MgTiNb (P4/nmm)
functional: r2SCAN
Re(ε) at 633 nm: -14
ε″(633 nm): 22

NaTlSr2Cl6 (R3)
functional: r2SCAN+rVV10
conduction-band effective mass: 1.10 m_0

CaIr2Si2 (P4/nmm)
functional: r2SCAN
Ir 5d PDOS per atom integrated over occupied states: 8.2
iridium 5d band centre (filled states only, Fermi level at zero): -3.49 eV
Si 3p PDOS per atom integrated over occupied states: 2.9
silicon 3p band centre (filled states only, Fermi level at zero): -4.36 eV

HfPd9Cu2 (P4/mmm)
functional: r2SCAN
free-carrier plasma frequency: 3.58 eV
Fermi velocity v_F (rms): 2.94 ×10⁵ m/s
ρ_0λ product: 14.0 ×10⁻¹⁶ Ω m²
minimum unscreened plasma frequency: 3.56 eV
largest principal value of ω_p: 3.60 eV
best-axis ρλ: 13.4 ×10⁻¹⁶ Ω m²

Co3Si (Pmmn)
functional: r2SCAN
Co 3d contribution to N(E_F) in states per eV per Co atom: 1.32
Si 3p contribution to N(E_F) in states per eV per Si atom: 0.22

Ag5Zn2Ga5 (C2/m)
functional: r2SCAN
remark: metallic, and in good metals electrons carry most of the heat
K/μ: 3.69
longitudinal sound velocity: 3.54 km s⁻¹
shear-wave speed c_s: 1.58 km s⁻¹
average sound velocity: 1.78 km s⁻¹
θ_D: 204 K
minimum lattice thermal conductivity κ_min: 0.55 W/mK

LiNpTi2O8 (C2/m)
functional: r2SCAN shifted to the HSE06 gap + SOC
refractive index at 589 nm for light polarized at 41° to a: 2.37
n_b(589 nm): 2.46
RI at 589 nm (39° from the c axis): 2.54

Nb2MnAl3 (P6_3/mmc)
functional: r2SCAN
net magnetization: 0.0 μ_B/atom